DFT results

rVV10 run on Sn3GeO4 (Cm), pressurized to 3 GPa finished: lattice parameter along the a axis = 4.928 Å, lattice parameter b = 4.693 Å, lattice parameter c = 11.35 Å, D_calc = 6.232 g/cm³, mean nearest-neighbour distance = 2.087 Å, distance from germanium to the closest atom in its first coordination shell = 1.938 Å